DFT results

atomic S adsorbed on hydroxylated α-Al2O3(0001), with 15.3 bridging OH per nm² (coverage 0.73 per nm²) was studied in ωB97M-V//r²SCAN+rVV10 (remark: not checked against measurements), where its electronic adsorption energy ΔE_ads, exothermic negative equals -1.57 eV. the MoSi2(10-11) surface reaction SiHBr3* → SiBr3* + H* (hexagonal crystal structure, Si-terminated slab) was studied in harmonic transition-state theory on RPBE//rev-vdW-DF2 (remark: DFT didn't follow the whole path), where its log10 of the reactive sticking probability at 300 °C equals -11.4. the addition channel of the gas-phase MoO2I2 + HI reaction leading to MoO(OH)I3 was studied in PW6B95-D3(BJ)//ωB97X-D3(BJ) (remark: not checked against measurements), where its heat of reaction ΔH at 298 K equals -6.5 kJ/mol. gaseous TiCl(NH2)2 (name: diamidochlorotitanium) was studied in PBE0-D3(BJ)//ωB97X-D3(BJ) (remark: not checked against measurements), where its ionisation energy (vertical) equals 7.43 eV, its IP_ad equals 7.23 eV and its EA_vert equals 0.09 eV. GaAs in No. 216 (stretched along [110], otherwise unconstrained) was studied in r²SCAN, where its transverse strain ε_[001] under an applied tensile strain of 30% equals -17.0 % and its transverse strain ε_[001] under an applied tensile strain of 32.5% equals -19.5 %. The Shockley partial with its Burgers vector at 90° to the dislocation line in ZnSe in No. 216 (Burgers vector 1/6⟨112⟩, line along ⟨110⟩, glide plane (111), core structure: glide set, unreconstructed, dipole array with cores 19 Å apart) was studied in r²SCAN (remark: not checked against measurements), where its length of the most compressed Zn-Se bond, Se core equals 2.36 Å and its maximum Zn–Se bond length at the Se core equals 2.60 Å. Within r²SCAN+rVV10, a freestanding (100)-oriented ZrO2 thin film 6 cation layers thick, cut from the ferroelectric orthorhombic Pca2_1 phase (polar axis along c, 2 H2O adsorbed on each surface per 26 Å² cell) (remark: not checked against measurements) is found to have a surface stress along the 5.06 Å cell edge (tensile positive) of 0.36 N/m, a surface stress f_⊥ (perpendicular to the 5.06 Å cell edge, positive for tension) of -1.16 N/m and an unsigned shear surface stress along the cell's 5.06 Å side of 1.22 N/m. the gas-phase electron-impact dissociative ionization TiOCl2 + e⁻ → Cl⁺ + TiOCl + 2e⁻ was studied in B2GP-PLYP-D3(BJ)//ωB97X-D3(BJ) (remark: not checked against measurements), where its thermodynamic threshold energy at 0 K equals 17.62 eV. a substitutional nitrogen impurity (N_O) in an amorphous oxide of Ga and Zn in the atomic ratio 1:2 (4-fold O site, pre-defect Zn–O distances 1.95/1.97/2.00/2.02 Å) was studied in HSE06 (relaxed in HSE06) (remark: a learned potential made the glass; not checked against measurements, and a related check on crystals missed; one site in one model), where its (1+/0) charge transition level below the CBM equals 1.35 eV, its (0/1−) charge transition level below the CBM equals 0.70 eV, its (1+/1−) charge transition level above the VBM equals 1.76 eV, its (1+/0) charge transition level above the VBM equals 1.43 eV and its (0/1−) charge transition level above the VBM equals 2.09 eV. Within transition-state theory on PBEsol with r²SCAN+rVV10's prefactor, a single Mo adatom on W(110) with Pd in a quarter of its top layer (remark: not checked against measurements; the added element's arrangement is assumed; the prefactor is assumed, and may be tenfold off) is found to have a site-exchange rate per path with a top-layer atom, 25 °C of 1.5e-05 s⁻¹, a site-exchange rate per path with a top-layer atom, 100 °C of 0.045 s⁻¹, a site-exchange rate per path with a top-layer atom, 250 °C of 430 s⁻¹ and a site-exchange rate per path with a top-layer atom, 400 °C of 69000 s⁻¹. vacant O site near the boundary between Al2O3 and GaN(0001) (0.8 Å into the amorphous Al2O3 from interface 1, the Ga face, (0001), of GaN against Al2O3, total charge 0, reaction: the O vacancy + H2 → 2 H on its cations) was studied in r²SCAN+rVV10 (remark: one path at one site in one model; not checked against measurements), where its forward reaction barrier equals 1.25 eV, its E_a,rev equals 2.14 eV and its energy of the final state relative to the initial state equals -0.89 eV. Within CCSD(T)//ωB97X-D3(BJ), the gas-phase dissociative ionization e⁻ + RhH2F → RhHF + H⁺ + 2 e⁻ (remark: not checked against measurements; a species has a lower, rearranged form) is found to have a thermodynamic threshold energy at 0 K of 16.43 eV. B on S's site in free-standing monolayer 1T-HfS2 was studied in rev-vdW-DF2 (remark: depends on the cell's size; not checked against measurements), where its formation energy when neutral (from α-B and α-S) equals 5.23 eV. The reaction Mo(CO)6 → Mo(CO)5* + CO on a-WO3 surface (4.1 OH nm⁻²) representing the native oxide of tungsten (A = 1.46 nm² per cell) was studied in r²SCAN+rVV10 (remark: this method missed its lab check on barriers; an approximate top, which may be no true saddle; one patch of a glass that a learned potential made), where its reaction barrier from the adsorbed state equals 1.22 eV and its E_TS relative to the separated reactants equals 0.59 eV. The V_N-As_N complex in GaN (charge 0, spin 1/2, about Cs symmetry, nucleus: Ga with 4 N at 1.92 to 1.94 Å, 6.19 Å from the atom with the most spin) was studied in HSE06 (remark: the isotropic part lacks core polarization), where its smallest-magnitude principal value of the ⁶⁹Ga hyperfine tensor equals 51.4 MHz, its ⁶⁹Ga A-tensor eigenvalue of intermediate magnitude equals 51.6 MHz and its largest-magnitude principal value of the ⁶⁹Ga hyperfine tensor equals 66.4 MHz. Within scalar-relativistic MP2, an isolated neutral Li–Re atom pair (lowest electronic state found, relative to the separated-atom limit) (remark: not checked against measurements) is found to have an interaction energy at a separation of 0.125 Å of 9387.0 eV, an interaction energy at a separation of 0.15 Å of 6685.2 eV, an interaction energy at a separation of 0.2 Å of 3689.0 eV, an interaction energy at a separation of 0.25 Å of 2238.1 eV, an interaction energy at a separation of 0.3 Å of 1461.2 eV and an interaction energy at a separation of 0.35 Å of 999.3 eV. Within PBEsol, polar orthorhombic (Pca21) HfO2 with uncompensated vacancies on 3.12% of the O sites ((001) film at 0% biaxial strain, Hf32O62 cell, uniform polarization reversal through the tetragonal structure) (remark: the same calculation in r2SCAN+rVV10 missed its lab check; real films switch at far lower fields) is found to have an intrinsic switching field from the maximum slope of the energy path, forward of 17.7 MV/cm and an intrinsic coercive field from the maximum slope of the switching path, backward of 17.6 MV/cm. Within LAK + a wind-force scattering model, the exchange of a host Si atom with a neighboring Si vacancy in Ru2Si in No. 62 (jump distance 3.47 Å, fractional displacement (-0.5, 0, -0.3)) (remark: the same calculation in r2SCAN missed its lab check; its sign is often wrong in transition metals) is found to have an electron-wind parameter K = ρZ_wind for I ∥ jump vector, counted negative when the wind drives the atom along the electron flow of 129 μΩ cm. F⁻ formation from gaseous BiF5 by electron-induced ion-pair dissociation, leaving BiF4⁺ was studied in ωB97M-V//ωB97X-D3(BJ) (remark: not checked against measurements), where its thermodynamic threshold energy at 0 K equals 10.50 eV. Within TASK, an N vacancy near the interface of SiO2 on Si3N4 (z = 4.6 Å into a-Si3N4 (z = 0 at interface 1), bonding neighbors: 3 Si) (remark: one site in one model; shallow levels aren't counted) is found to have a stable charge state at the a-Si3N4 VBM of 1 e and a defect charge state with the Fermi level at the conduction band edge of amorphous Si3N4 of -3 e. Within PBE0-D3(BJ) on r²SCAN+rVV10 geometries, the reaction Si-CH3 + NH3 → Si-NH2 + CH4 of one molecule with one Si-CH3 bond in porous OSG (SiCOH) with CH3/Si = 2/3 (Si27C18O45H54 cell) (at one 1.84 Å Si–C linkage selected for a low-energy saddle point, target Si bonded to 3 O and 1 C, leaving C to 3 H and 1 Si, with Si–C–X angles of 109°, 112° and 112°) (remark: barely checked against measurements; the glass is a bond-switching model; probably about 0.2 eV too low, to judge by coupled cluster on molecules) is found to have a saddle-point energy (isolated molecule + pristine glass taken as zero) of 2.02 eV and an energy barrier relative to the most stable pre-reaction complex at the bond of 2.32 eV. Within r²SCAN on r²SCAN+rVV10 geometries, a C atom (in a molecule with no bond to the surface; bonded to 3 H and C; one of 2 alike) of intact adsorbed acetylacetone (enol) on OH-terminated amorphous SiO2 (4.1 OH nm⁻²) (coverage = 0.69/nm2) (remark: one small patch, and a learned potential made the glass; the surface is metastable, as it has a lower form) is found to have a Bader atomic charge q(C) in the electronic ground state of -0.01 e, a net Bader charge of the core-ionized carbon atom, core-hole charge included of -1.15 e, a Bader electrons gained by the adsorbate upon core-hole creation (overestimates the charge transfer) of 0.06 and a max–min spread in initial-state C 1s chemical shifts among like atoms of 0.08 eV. Within r²SCAN, a substitutional nitrogen impurity (N_O) in an amorphous oxide of In and Zn in the atomic ratio 5:1 (parent site O, CN = 3: Zn 1.93 Å, In 2.10 Å, In 2.14 Å, Fermi level: CBM, references: ½N2, ½O2) (remark: a learned potential made the glass; not checked against measurements, and a related check on crystals missed; one site in one model; in a larger cell the conduction band may take its electrons) is found to have a defect formation energy E^f[X^q] for q = -1 of 4.75 eV. Within r²SCAN-D4//PBE0-D3(BJ), the gas-phase reaction InCl2(OSiH3) → InCl2 + OSiH3 (remark: not checked against measurements) is found to have a DH_298 (bond dissociation enthalpy) of 332.9 kJ/mol.